Simulation summary

When an H atom (of a hydroxyl; nearest O at 0.968 and 2.41 Å; its O has Ga at 1.96 Å (which has 5 O), Zn at 1.98 Å (4 O)) at interstitial H (charge -1; as a hydroxyl; nearest metals Ga at 2.4 Å, Zn at 2.5 Å, Ga at 3.1 Å, Ga at 3.6 Å and Zn at 3.6 Å) in amorphous InGaZnO4 with a low mass density of 5.24 g cm⁻³ is calculated with LAK on r2SCAN geometries (remark: such values missed their lab check, which had only other elements; a learned potential made the glass; it may ionize in a larger cell; metals trap two of the electrons, and in HSE06 such forms are almost never as stable as charge +1; includes a lasting rearrangement of the glass), the quadrupole coupling C_Q of ²H is 0.292 MHz and the field-gradient asymmetry η is 0.06.